- Sc₂O₃ [R-3c], (0001) surface plane, 9.4 Å thick: GGA-PBEsol EA 4.0 eV
- PbGeCSi [R3m], point defect V_Si×, 28 atoms per supercell, pure elements as reference: AM05 (remark: doubtful: it includes the strain energy of another functional's geometry) ΔEf 1.2 eV
- ordered Hf₀.₂₅Ti₀.₇₅O₂ [Amm2]: GGA-PBEsol lattice parameter a 3.731 Å, unit cell dimension b 6.226 Å, cell parameter along the c axis 11.44 Å
- Zn₂VAsO₇ [Cm], point defect N_O (site 3 of 5), 1 out of 21: GGA-PBE cell spin magnetic moment 1 μ_B, largest atomic spin magnetic moment 0.843 μ_B
- InTaS2Se2 [Pm], Sn substituting for In, 1 in 4: PBE+D3(BJ) lattice parameter a 5.832 Å, unit cell dimension b 3.587 Å, cell parameter along the c axis 6.623 Å, average distance from the impurity site to the 5 nearest atoms 2.648 Å, volumetric strain based on volume per atom -1.258 %
- CoFe [Cmmm], (100) surface plane, 8.4 Å thick: PBE+rVV10L (remark: doubtful: it includes the strain energy of another functional's geometry) surface formation energy 2.9 J m⁻²
- ordered Hf₀.₂₅Zr₀.₇₅O₂ [Amm2], point defect V_Zr× (site 2 of 2), periodic cell with 24 atoms: GGA-PBEsol (remark: doubtful) calculated widest DOS gap near the Fermi level EF 3.139 eV
- GaAlP2 [P-4m2], neutral Al-on-Ga antisite, 32-atom cell, from the pure elements: GGA-PBEsol (remark: doubtful: it includes the strain energy of another functional's geometry) ΔEf -0.4 eV